DFT results

formula, space group, case, functional, result
Cd₃Mg₃Se₂Te₄, Cm, -, DFT-PBEsol, V/N 31.1 Å^3/atom
Zr2InN, R-3m, -, vdW-DF2, DOS within ~0.4 eV of EF 0.432 states/eV per atom
AgNb₅, Cmmm, -, mTASK, DOS within ~0.4 eV of EF 0.858 states/eV per atom
AlGaOs₈, P4/n, (2+2) SL, optPBE-vdW, DOS within ~0.4 eV of EF 1.013 states/eV per atom
Ag₄GeS₂SiTe₄, Cm, (2+2) SL, hybrid DFT (HSE06), avg. distance from Ge to its 4 NNs 2.451 Å; avg. distance from Si to its 4 NNs 2.356 Å
EuFLiTe, P4/nmm, -, DFT (r2SCAN), formation energy per atom -2.50 eV per atom
CrN₄WZn₂, P3m1, (2+2) SL, WC, V/N 9.9 Å^3/atom
BeCdMgSSe₂, Pmn2₁, (2+2) SL, optPBE-vdW, theoretical energy band gap 1.89 eV